Computed values

| crystal | system | method | remark | result |
|---|---|---|---|---|
| α-cristobalite SiO2(101) with 4.9 × 10¹⁴ NH2 cm⁻² | etch step (*O)3Si(NH2) + HF(g) + HF(g) → (*O)2SiF(NH2) + *OH + HF(g) (HF breaking the Si-O back bond, with a second HF as the proton's relay), 1.63 nm² supercell | HSE06-D3(BJ)//r2SCAN+rVV10 with a ωB97M-V cluster correction | r2SCAN+rVV10 missed its lab check on barriers; a better way to the gas may need less; a higher saddle may lie on the way; the surface is metastable, as it has a lower form | effective barrier (largest energy rise from an earlier to a later state along the pathway, including desorption) 1.76 eV |
| diffusion of subsurface F toward the Al-terminated NiAl(100) surface | F areal density 1.5 nm⁻², from the energetically preferred site 2.15–4.3 Å below the surface to that in the top 2.15 Å | r2SCAN+rVV10 on rescaled rev-vdW-DF2 geometries | not checked against measurements | overall activation barrier Ea (not ZPE-corrected) 0.15 eV |
| inward hopping of H at the W (100) facet | hydrogen at 1.2 atoms per nm², moving from its lowest energy minimum at depths up to 2.15 Å to its lowest at depths of 2.15 to 4.3 Å | rev-vdW-DF2 | this method missed its lab check | overall activation barrier Ea (not ZPE-corrected) 0.42 eV; change in the energy barrier on including zero-point energy -0.04 eV; attempt frequency ν0 (T = 300 °C) 9.7e+12 s⁻¹ |
| hydroxyl-covered β-Ga2O3(010) surface bearing 5.8 terminal and 5.8 bridging OH groups nm⁻² | reaction O-H* + Ti(OiPr)4 → O-Ti(OiPr)3* + iPrOH (first ligand exchange), surface cell area 1.37 nm² | ωB97M-V//r2SCAN+rVV10 | r2SCAN+rVV10 missed its lab check on barriers; the path ends above the lowest product, and the step's own rise may be far lower | overall reaction barrier, maximum energy rise from any state to a subsequent state, including product desorption 1.48 eV |
| inward hopping of P at the Pd (111) facet | phosphorus at 1.7 atoms per nm², moving from its lowest energy minimum at depths up to 2.15 Å to its lowest at depths of 2.15 to 4.3 Å | rev-vdW-DF2 | not checked against measurements | overall activation barrier Ea (not ZPE-corrected) 3.26 eV; change in the energy barrier on including zero-point energy 0 eV; attempt frequency ν0 (T = 300 °C) 4.9e+12 s⁻¹ |
| outward migration of hydrogen at Ru(10-11) | 1.5 H atoms/nm², from the most stable subsurface site within 2.15 Å of the surface to the most stable surface site | rev-vdW-DF2 | this method missed its lab check | overall activation barrier Ea (not ZPE-corrected) 0.49 eV; change in the energy barrier on including zero-point energy 0.04 eV; attempt frequency ν0 (T = 300 °C) 8.7e+12 s⁻¹ |
| P diffusion from a deeper to a shallower site at Si/Ti-terminated Ti5Si3(0001) | 2.1 P atoms/nm², from the most stable subsurface site within 2.15 Å of the surface to the most stable surface site | rev-vdW-DF2 | not checked against measurements | overall activation barrier Ea (not ZPE-corrected) 2.80 eV; change in the energy barrier on including zero-point energy -0.02 eV; attempt frequency ν0 (T = 300 °C) 7.2e+12 s⁻¹ |
| C diffusion into the Ni/Si-terminated NiSi(010) surface | axes b < a < c, 1.7 C atoms/nm², from its most stable site on the surface to that up to 2.15 Å deep | BEEF-vdW on rescaled rev-vdW-DF2 geometries | not checked against measurements; the saddle leads to a state with a displaced host atom | overall activation barrier Ea (not ZPE-corrected) 1.38 eV |
| bare amorphous HfO2 | etch step *Hf + *OH + HF(g) → *Hf-F + H2O(g) (HF turning OH into H2O; once the site has reacted with 1 HF), 1.19 nm² cell | RPBE//r2SCAN+rVV10 | not checked against measurements; a higher saddle may lie on the way; one patch of a glass that a learned potential made | overall activation energy with desorption included, taken as the largest climb from any state to a later one 0.17 eV |
| Ge(100)-(2×1), with one H on each dimer atom | etch step (*Ge)2(*GeH)GeH + Br(g) → (*Ge)2(*GeH)Ge• + HBr(g) (Br• taking H), 1.28 nm² cell | HSE06-D3(BJ)//r2SCAN+rVV10 | this method missed its lab check on barriers; no saddle was found; semilocal DFT tends to lower or remove radicals' barriers; the barrier from the intact adsorbed state is unknown; the path is probably at a poor site | effective barrier (largest energy rise from an earlier to a later state along the pathway, including desorption) 0.34 eV |
| fluorinated wurtzite ZnO(10-10), with 11.9 F per nm² | ligand transfer F* + HI → I* + HF, which hands I to a top Zn atom (originally bonded to 4 F and 1 O), 1.34 nm² cell | r2SCAN+rVV10 | this method missed its lab check on barriers; a more strongly bound state lies off this path; the surface is metastable, as it has a lower form | overall activation energy with desorption included, taken as the largest climb from any state to a later one 0.26 eV |
| HfF4(100) slab with one more HfF4 unit | ligand transfer F* + HCl → Cl* + HF, which hands Cl to the added Hf atom (originally bonded to 6 F), surface unit cell of 1.52 nm² | rev-vdW-DF2//r2SCAN+rVV10 | r2SCAN+rVV10 missed its lab check on barriers; a more strongly bound state lies off this path | overall activation energy with desorption included, taken as the largest climb from any state to a later one 0.77 eV |
| amorphous AlOF model | ligand transfer F* + Al(C2H5)3 → C2H5* + AlF(C2H5)2, which hands C2H5 to a top Al atom (originally bonded to 4 F and 2 O), surface unit cell of 1.39 nm² | RPBE//r2SCAN+rVV10 | r2SCAN+rVV10 missed its lab check on barriers; a higher saddle may lie on the way; a lower path may exist; a more strongly bound state lies off this path; one site of one small amorphous model; the saddle may be that of another motion; the starting site has a lower form | overall activation energy with desorption included, taken as the largest climb from any state to a later one 1.85 eV |
| F-terminated α-Al2O3(0001) (15.3 F/nm²) | ligand transfer F* + B(CH3)3 → CH3* + BF(CH3)2, which hands CH3 to a top Al atom (originally bonded to 3 O and 3 F), surface unit cell of 1.37 nm² | rev-vdW-DF2//r2SCAN+rVV10 | r2SCAN+rVV10 missed its lab check on barriers; a surface atom is also pulled from its site; the product has a lower form | overall activation energy with desorption included, taken as the largest climb from any state to a later one 2.59 eV |
| inward hopping of F at the Rh (111) facet | the most weakly bound atom of an adsorbed layer of 5.3 F atoms/nm² (3 per cell), with the others left on the surface, from its most stable site on the surface to that 2.15 to 4.3 Å deep | BEEF-vdW on rescaled rev-vdW-DF2 geometries | not checked against measurements; a lower route may have been missed | overall activation barrier Ea (not ZPE-corrected) 5.31 eV |
| bare (-111) surface of monoclinic ZrO2 | etch step *OH + *OH → *O + H2O(g) (H2O forming from OH and a neighbouring OH; once the site has reacted with 2 HF), surface unit cell of 1.33 nm² | RPBE//r2SCAN+rVV10 | not checked against measurements; a better way to the gas may need less; the initial surface may have a lower form | overall activation energy with desorption included, taken as the largest climb from any state to a later one 1.83 eV |
| chlorine-covered Si(001) with a (2×1) reconstruction | reaction P(SiH3)3(g) + Cl* → P(SiH3)2* + SiH3Cl(g) (exchange with a surface group; the two bonds swap partners) at a surface Si atom, 2.36 nm² surface cell | r2SCAN+rVV10 | not checked against measurements; includes a rearrangement after desorption | effective barrier with desorption included (largest climb from any state to a later one along the reaction path) 1.36 eV |
| β-ZrF4 (-111) surface | ligand transfer F* + Ga(NMe2)3 → NMe2* + GaF(NMe2)2, which hands NMe2 to a top Zr atom (originally bonded to 6 F), surface unit cell of 1.80 nm² | HSE06-D3(BJ)//r2SCAN+rVV10 | r2SCAN+rVV10 missed its lab check on barriers; a higher saddle may lie on the way; a lower path may exist; a more strongly bound state lies off this path | overall activation energy with desorption included, taken as the largest climb from any state to a later one 1.57 eV |
| F penetration into γ-TiAl through its Al-terminated (110) surface | indices of the four-atom cell, the most weakly bound atom of an adsorbed layer of 4.4 F atoms/nm² (3 per cell), with the others left on the surface, from its most stable site on the surface to that up to 2.15 Å deep | BEEF-vdW on rescaled rev-vdW-DF2 geometries | not checked against measurements; the saddle leads to a state with another adatom moved | overall activation barrier Ea (not ZPE-corrected) 2.61 eV |
| Ta(110) with 0.8×10¹⁴ cm⁻² Br adsorbed on the terrace | etch step *Ta + *Br → TaBr(g) (the Ta is an adatom, and takes Br from the terrace), surface unit cell of 1.23 nm² | rev-vdW-DF2//r2SCAN+rVV10 | not checked against measurements; a higher saddle may lie on the way; its electronic state is in doubt; the open-shell product is less sure | overall activation energy with desorption included, taken as the largest climb from any state to a later one 7.21 eV |
| NH2/NH-terminated β-Si3N4(0001) (6.0 and 6.0 nm⁻², respectively) | etch step (*N)2(*NH)Si(NH2) + HF(g) + H2O(g) → (*N)2SiF(NH2)···*NH2 + H2O(g) (HF adding across the Si-N back bond (to *NH), with H2O as the proton's relay), surface unit cell of 1.50 nm² | HSE06-D3(BJ)//r2SCAN+rVV10 | r2SCAN+rVV10 missed its lab check on barriers; a better way to the gas may need less; a lower path may exist | overall activation energy with desorption included, taken as the largest climb from any state to a later one 1.99 eV |
| defective α-AlF3(01-12) surface with one AlF3 added as an ad-unit | ligand transfer F* + Zn(acac)2 → acac* + ZnF(acac), which hands acac to the added Al atom (originally bonded to 5 F), surface unit cell of 1.92 nm² | r2SCAN+rVV10 | this method missed its lab check on barriers; a higher saddle may lie on the way; a lower path may exist; a more strongly bound state lies off this path; the barrier may be largely the molecule's release from another site; the product has a lower form; the products lie above the transition state; the saddle covers only part of the step | overall activation energy with desorption included, taken as the largest climb from any state to a later one 2.53 eV |
| otherwise clean GaN(11-20) | reaction H2O(g) + C2H5* → OH* + C2H6(g) (exchange with a surface group; the molecule's H atom bonds to the surface group's C atom, and the rest of the molecule stays on the surface) at a surface Ga atom, a neighbouring N bears H, 1.14 nm² cell | RPBE//r2SCAN+rVV10 | not checked against measurements; the path ends above the lowest product, and the step's own rise may be far lower | overall reaction barrier, maximum energy rise from any state to a subsequent state, including product desorption 1.40 eV |
| fluorinated rutile SnO2(110) surface with F coverage of 9.3 nm⁻² | ligand transfer F* + Sn(acac)2 → acac* + SnF(acac), which hands acac to a top Sn atom (originally bonded to 5 O and 1 F), surface unit cell of 1.29 nm² | RPBE//r2SCAN+rVV10 | r2SCAN+rVV10 missed its lab check on barriers; a higher saddle may lie on the way; a lower path may exist; a structure isn't fully relaxed; its electronic state is in doubt; sensitive to the slab's thickness; the saddle may be that of another motion | overall activation energy with desorption included, taken as the largest climb from any state to a later one 4.36 eV |